* cubic Ta2WRe (Fm-3m, no. 225), pair: Re W: PET-MAD, in a cluster expansion on structures that the potential relaxed and DFT didn't share of antisites at 1000 K by a learned potential's cluster expansion 50 %, ordering energy by a learned potential's cluster expansion -4 meV per atom